First-principles data

compound & space group & case & theory & remark & result \\
\hline
CH$_{3}$N_ad → CH$_{2}$N_ad + H_ad on IrSi (011) (Si-terminated, axes b < a < c) & - & - & rev-vdW-DF2 & this method missed its lab check & transition-state energy relative to the adsorbed reactant 0.45 eV \\
CH$_{3}$CH$_{2}$CHC on Rh(111) & - & - & rev-vdW-DF2 & - & minimum bond length from adsorbed-species carbon to surface rhodium 1.97 Å; max. C-C bond length (adsorbate) 1.53 Å \\
the gas-phase reaction Ir(EtCp)(cod) + NH3 → Ir(NH2)(cod) + EtCpH & - & cod: 1,5-cyclooctadiene & PBE0-D3(BJ)//ωB97M-V & not checked against measurements; the saddle lies below the separated products; the barrier from the reactants' complex may be much higher & one-step barrier height in enthalpy at 298 K with respect to the free reactants 129.7 kJ/mol \\
aluminum arsenide (AlAs) & - & arsenic antisite on the aluminum site, charge +2, atom: As with 4 As at 2.48 Å, part of the defect & r2SCAN & - & ground-state q$_{Bader}$(As) 0.08 e; As Bader charge variation ΔQ with respect to the perfect lattice 2.07 e \\
alpha-cristobalite SiO$_{2}$ (101) surface, single silanol coverage 4.9 /nm² & - & reaction O-SiMe3* + ZrCp(NMe2)3 → O-Zr(C5H5)(NMe2)2* + SiMe3(NMe2) (inhibitor's displacement; following O-H* + SiMe3(NMe2) → O-SiMe3* + HNMe2; the grafted Si is bonded to one O of the surface), 1.63 nm² surface cell & RPBE//r2SCAN+rVV10 & not checked against measurements; a lower path may exist; includes a rearrangement after desorption & E$_{a}$,overall incl. desorption (largest energy increase from any state to a later one) 3.29 eV \\
normal Si–Si bond close to the interface between a nitrided SiO$_{2}$ film and a (001)-oriented Si substrate & - & 1.2 Å into the Si from interface 1, total charge +1, reaction: Si-H-Si → Si-Si + H on a nearby anion & HISS & one path at one site in one model; not checked against measurements & activation energy of the forward reaction 2.29 eV; reverse barrier 1.88 eV; ΔE = E$_{final}$ − E$_{initial}$ 0.41 eV \\
TiN(100) (clean surface) & - & reaction Hf(NMe2)4 → C8H23HfN4* + H* (by C-H scission, on the surface's metal atoms; Hf(NMe2)4 = tetrakis(dimethylamido)hafnium) at a full inhibitor layer of butanal (bound by butanal → C4H7O* + ½ H2; 5.6 per nm²), less one molecule per cell,, 1.78 nm² supercell, gas pressure 10 Pa & transition-state theory on rev-vdW-DF2//r2SCAN+rVV10 & not checked against measurements; a higher saddle may lie on the way; an unconfirmed saddle; with estimated vibrations & Arrhenius E$_{a}$ of the reaction from the adsorbed state at 250 °C 2.49 eV; log10(k/s⁻¹) from the adsorbed state at 250 °C -16.2; log10 of the probability of reaction per gas-surface collision at 250 °C -30.3 \\
CaGa intermetallic & Cmcm, No. 63 & r²SCAN meta-GGA geometry, axes labelled b, c, a from longest to shortest & r2SCAN & the lattice has imaginary phonons at 295 K in one or more functionals & ⟨v$_{F}$⟩ 6.53 ×10⁵ m/s \\
F-terminated m-ZrO$_{2}$($\bar{1}$11) (18.0 F nm⁻²) & - & ligand transfer F* + GaCl3 → Cl* + GaFCl2, which hands Cl to a top Zr atom (originally bonded to 5 F and 3 O), 1.33 nm² surface cell & RPBE//r2SCAN+rVV10 & r2SCAN+rVV10 missed its lab check on barriers; a higher saddle may lie on the way; a lower path may exist; other bonds change too; the barrier may be largely the molecule's release from another site; the starting site has a lower form; the surface is metastable, as it has a lower form & barrier height measured from the adsorbed state 0.83 eV; transition state energy with respect to the separated reactants 1.19 eV; transition-state energy relative to the adsorbed products 0.18 eV; E$_{a}$,overall (largest rise from any state to a later one, incl. desorption) 1.19 eV \\
amorphous In-Ga-Zn oxide (In:Ga:Zn = 3:1:2) & - & Ga atom (bonded to 5 O; 2.44 Å from the defect) at interstitial H (charge -1; as a hydroxyl; nearest metals Ga at 2.4 Å, In at 2.6 Å, Zn at 2.7 Å, In at 2.7 Å and In at 2.9 Å) & r2SCAN & such values missed their lab check; a learned potential made the glass; metals trap two of the electrons, and in HSE06 such forms are almost never as stable as charge +1; includes a lasting rearrangement of the glass & ⁷¹Ga quadrupolar coupling constant C_Q -31.7 MHz; asymmetry parameter η of the electric field gradient tensor 0.59 \\
surface reaction CH$_{3}$C(C)C(C)CH$_{2}$(ads) + O(ads) → CH$_{2}$C(C)C(C)CH$_{2}$(ads) + OH(ads) on Ru(10$\bar{1}$5) & - & - & r2SCAN+rVV10//rev-vdW-DF2 & the same calculation in rev-vdW-DF2 missed its lab check & E$_{a}$ relative to separately adsorbed reactants 1.43 eV \\
InGaZnO$_{4}$ in the amorphous state & - & O atom (bonded to 2 In, 1 Ga and 1 Zn; 3.60 Å from the defect) at interstitial H (charge -1; as a hydroxyl; nearest metals Zn at 2.2 Å, Ga at 2.2 Å, Ga at 2.6 Å, Zn at 2.8 Å and In at 3.1 Å) & HSE06 on r2SCAN geometries & such values missed their lab check; a learned potential made the glass; metals trap two of the electrons, and in HSE06 such forms are almost never as stable as charge +1; includes a lasting rearrangement of the glass & ¹⁷O QCC (C_Q) 3.34 MHz \\
C5H7O2* (acac) → CH$_{3}$CCHC(CH$_{3}$)O* + O* on mixed Al/Ir-terminated IrAl(110) & - & acac: acetylacetonate & rev-vdW-DF2 & not checked against measurements & ΔE of reaction with adsorbates at infinite separation -0.26 eV \\
TiO$_{2}$:Mg (rutile, 1 Mg_Ti + 1 V_O in 8 f.u.) & - & stress-free monoclinic cell (Cm), most stable ordering examined, axes of the rutile prototype with a ≤ b, constant-strain values for one domain at 0 K & PBEsol & the same calculation in r2SCAN+rVV10 missed its lab check; the cell is polar, so this may be a frozen ferroelectric's response; undoped rutile TiO2 comes out much too soft & mean static relative permittivity 104; static κ along the a axis 87.3; b-axis static k value 87.3; zero-frequency relative permittivity for E ∥ c 138 \\
gas-phase dissociative electron attachment e⁻ + pyrazine → C4H3N2⁻ (SMILES [c]1cnccn1) + H & - & - & ωB97M-V//ωB97X-D3(BJ) & not checked against measurements & thermochemical threshold at 0 K 3.36 eV \\
surface reaction SiF(ads) → F(ads) + Si(ads) on Si-terminated t-WSi$_{2}$(112), t = tetragonal & - & - & rev-vdW-DF2 & the surface itself rearranges & F-Si bond length in the transition state (breaking bond) 1.79 Å; imaginary frequency of the transition state (magnitude, rigid slab) 167 cm^-1; Bader charge on the adsorbate in the transition state (net) -0.28 e; change in forward activation energy on including zero-point energy -0.04 eV \\
the reaction C2H5* → CH3* + CH2* on Si-terminated NbSi2(10-12) & - & - & harmonic transition-state theory on r2SCAN+rVV10//rev-vdW-DF2 & the same calculation in rev-vdW-DF2 missed its lab check on barriers; the surface itself rearranges & log10 k$_{f}$(200 °C) in s⁻¹ -6.2; log10 k$_{f}$(300 °C) in s⁻¹ -2.8; log10 k$_{f}$(400 °C) in s⁻¹ -0.4; log10 of the reverse reaction rate per site in s⁻¹ at unit coverages and 300 °C -5.7 \\
AlHCl$_{2}$ on the Al/Co-terminated (110) surface of CoAl & - & - & optB88-vdW//rev-vdW-DF2 & the same calculation in rev-vdW-DF2 missed its lab check on binding energies & harmonic Gibbs free energy of adsorption at 10 Pa and 200 °C -1.42 eV; harmonic Gibbs free energy of adsorption at 10 Pa and 300 °C -1.17 eV; harmonic Gibbs free energy of adsorption at 10 Pa and 400 °C -0.93 eV \\
Al(CH$_{3}$)Br$_{2}$(ads) → AlBr$_{2}$(ads) + CH$_{3}$(ads) on mixed-terminated (Al/Sc) Al$_{3}$Sc(111) & - & - & RPBE//rev-vdW-DF2 & - & transition-state energy relative to the adsorbed reactant 0.93 eV; E$_{a}$,app (from the gas-phase reactant) -0.01 eV \\
reaction MoO2Cl2* + SiCl3* → MoO2Cl* + SiCl4* on Si-terminated hexagonal MoSi2(10-11) & - & - & RPBE//rev-vdW-DF2 & the surface itself rearranges; close to its periodic image, so may depend on the cell's size; only an estimate, as no saddle converged; further bonds break past the saddle & E$_{a}$ relative to separately adsorbed reactants 1.13 eV \\
breaking of the Si–O bond in the SiO$_{2}$ model compound Si(OSiH$_{3}$)(OH)$_{2}$-OSiH$_{3}$ by ethanoic acid under aqueous conditions & - & with 3 extra explicit water molecules and 1 M etchant, via an associative route & PBE0-D3(BJ)/SMD//B3LYP-D4 & this method missed its lab check; in ωB97M-V/SMD it lies below a neighboring minimum, so is no barrier from that side & ΔG‡(TS2, H transfer) measured from the separated reactants at 25 °C 69.4 kJ/mol \\
Ca-doped tetragonal (P42/nmc) Hf$_{0.5}$Zr$_{0.5}$O$_{2}$ with Ca on 3.12% of cation sites and compensating vacancies on 1.56% of O sites & - & zero pressure, one Zr$_{16}$Hf$_{15}$CaO$_{63}$ SQS & PBEsol & the same calculation in r2SCAN+rVV10 missed its lab check & total energy relative to the ferroelectric orthorhombic phase (Pca21) 33.5 meV per formula unit \\
amorphous Si$_{36}$F$_{8}$O$_{68}$ representing fluorosilicate glass (SiOF) with 7 at.% F & - & one Ar atom, at the migration bottleneck of one glass model, inside a ring with 8 Si and 8 O members, centred 2.44 Å from the nearest atom before gas insertion, tightest contact 2.76 Å from guest Ar to host O & rev-vdW-DF2 on r2SCAN+rVV10 geometries & not checked against measurements; the glass is a bond-switching model & E$_{a}$ for permeation (highest transition state on the easiest route through the glass vs. the free gas) 0.54 eV; diffusion barrier (highest point on the lowest-barrier path through the glass, relative to the lowest-energy site) 0.79 eV \\
ClF3 adsorbed on bare Ir(111) & - & coverage 0.98 per nm², reacted: split into Cl (on Ir) and 3 × F (on Ir), 3 Cl-F bonds opened & r2SCAN+rVV10 & this method missed its lab check & E$_{ads}$ for reactive adsorption from the gas phase (negative if exothermic) -7.55 eV \\
adsorbate-free Cu(111) against model SiOCH (methylated a-SiO$_{2}$, 2.8 Si-bound CH$_{3}$ and 1.4 OH per square nanometre) & - & initial uptake of (cyclopentadienyl)trimethoxohafnium with no inhibitor, precursor gas at 10 Pa & transition-state theory on rev-vdW-DF2//r2SCAN+rVV10 (no better than guessing on published processes) & this method missed its lab check on sticking probabilities; first steps on ideal surfaces, not a film's selectivity; one patch of a glass that a learned potential made; the limits are for a further step that takes 1 s or no time; the slab may have a lower form; this approach missed its lab check on selectivity & lower bound on the uptake rate on Cu(111) relative to that on SiOCH at 150 °C, as log10 -7.1; lower bound on the uptake rate on Cu(111) relative to that on SiOCH at 250 °C, as log10 -7.8; lower bound on the uptake rate on Cu(111) relative to that on SiOCH at 350 °C, as log10 -8.1; upper end of the range of log10(rate on Cu(111) / rate on SiOCH) for uptake at 150 °C -6.0; upper end of the range of log10(rate on Cu(111) / rate on SiOCH) for uptake at 250 °C -4.7; upper end of the range of log10(rate on Cu(111) / rate on SiOCH) for uptake at 350 °C -3.9 \\
hydrogenated a-C containing 36 atom % H (C$_{96}$H$_{54}$ supercell) & - & one H2 molecule & PBE0-D3(BJ) on r2SCAN+rVV10 geometries & the same calculation in r2SCAN+rVV10 missed its lab check on average over such films; the glass is a bond-switching model & median percolation barrier for permeation through 5 glass cells, each measured from the free gas 0.53 eV; 5-cell median of the bottleneck energy on the easiest diffusion path through the glass, relative to the most stable site 0.68 eV \\
rupture of the Si–N linkage upon NH$_{2}$O⁻ attack on SiF$_{3}$–NHSiH$_{3}$ (a molecular model of silicon nitride) in aqueous media & - & with 3 extra explicit water molecules and 1 M etchant, via an associative route & DLPNO-CCSD(T)/CBS//B3LYP-D4 plus ωB97M-V/SMD solvation & this method missed its lab check; no saddle was found, so a constrained structure stands in for it & ΔG(TS6, Si–N cleavage) vs. separated reactants at 25 °C -66.1 kJ/mol \\
amorphous In-Ga-Zn oxide (In:Ga:Zn = 1:4:1) & - & Ga atom (bonded to 4 O; 3.74 Å from the defect) at an O vacancy holding one H (charge -1; as H on metal; the missing O was bonded to 1 In and 2 Ga; nearest metals Ga at 1.4 Å, In at 1.9 Å, Ga at 2.1 Å, In at 3.4 Å and Ga at 3.5 Å) & r2SCAN & such values missed their lab check; a learned potential made the glass; metals trap two of the electrons, and in HSE06 such forms are almost never as stable as charge +1 & ⁷¹Ga quadrupolar coupling constant C_Q -15.9 MHz; asymmetry parameter η of the electric field gradient tensor 0.61 \\
parallel HfSe$_{2}$ homobilayer with the stacking sequence AbC BcA & - & sites labeled bottom to top, uppercase for anions and lowercase for cations & rev-vdW-DF2 & not checked against measurements & E$_{VBM}$ − E$_{vac}$ (top side) -5.628 eV; CBM vs. vacuum (top surface) -5.262 eV \\
isolated Zn⁰–As⁰ atom pair & - & lowest-energy spin-unrestricted solution found & scalar-relativistic r2SCAN & - & N↑ − N↓ at 0.25 Å separation 1; N↑ − N↓ at 0.3 Å separation 1; N↑ − N↓ at 0.35 Å separation 1; N↑ − N↓ at 0.4 Å separation 1; N↑ − N↓ at 0.45 Å separation 5; N↑ − N↓ at 0.5 Å separation 1 \\
gas-phase reaction YCp3(NH2Me) → YCp3 + MeNH2 & - & - & PBE0-D3(BJ) & not checked against measurements & bond dissociation energy at 298 K (as an enthalpy) 79.2 kJ/mol; ΔrS(298 K, 1 bar) 153 J/(mol K) \\
a-InGaZnO (In:Ga:Zn = 1:3:6) & - & Zn atom (neighbours O at 1.94, 1.97, 1.97 and 2.15 Å; nearest metal Ga at 2.73 Å; 2.83 Å from the defect) at an O vacancy (charge +1; the missing O was bonded to 1 In, 1 Ga and 2 Zn; nearest metals Zn at 1.8 Å, Zn at 1.9 Å, Ga at 2.3 Å, In at 2.5 Å and Zn at 2.8 Å) & LAK on r2SCAN geometries & a learned potential made the glass; this form is never the stable one in HSE06 & s-orbital spin population in the atom's PAW sphere -0.002 electrons; p-projected spin density integrated over the atomic PAW sphere 0.000 electrons; atomic d spin population ρ$_{d}$ within the PAW radius 0.007 electrons \\